Computed values

As2Ir2O7 (space group Fd-3m, No. 227) | LDA | V/N: 10.6 Å³ per atom